crystal, symmetry, case, theory, relative change in the (11-20) interplanar spacing [%]
WMoN2, P-3m1, (11-20) plane strained biaxially by -2%, PBEsol, 1.672
Ti6InPb, P-6m2, (11-20) plane strained biaxially by -2%, LDA, 2.462
Al2NP, R3m, (11-20) plane strained biaxially by +1%, PBEsol, -0.648
SnGe, P-6m2, (11-20) plane strained biaxially by +3%, PBEsol, -1.592
CdZnO2, R3m, -1% biaxial strain in the (11-20) plane, PBE, 1.157
Ga2AlP2N, P3m1, (11-20) plane strained biaxially by -1.5%, PBEsol, 1.168
Zn2SeTe, P3m1, (11-20) plane strained biaxially by -1%, PBEsol, 0.854
YGa2Al3N6, P3m1, +2% biaxial strain in the (11-20) plane, PBE, -1.132
GdYTe2, P-6m2, (11-20) plane strained biaxially by +1.2%, PBEsol, -0.977
hcp Ru, P63/mmc, (11-20) plane strained biaxially by -3.6%, PBEsol, 2.852
Sn5SiGe6, P3m1, +1% biaxial strain in the (11-20) plane, PBEsol, -0.854
TiSi2TaC4, P3m1, (11-20) plane strained biaxially by +0.8%, PBE, -0.457
Ti, P6/mmm, -1.6% biaxial strain in the (11-20) plane, LDA, 1.398
HfSiC2, P3m1, (11-20) plane strained biaxially by -1%, PBE, 0.729
CdSnO3, R32, (11-20) plane strained biaxially by -3%, PBE, 2.987
Zr2Al3C4, P63/mmc, -2% biaxial strain in the (11-20) plane, PBE, 1.089